Computed values

At the DFT-PBEsol level, tetragonal Ru4RhPdAg6Zn3Ge2Si (P4mm) shows a shear modulus of elasticity of 61 GPa and a Young's modulus of 163 GPa.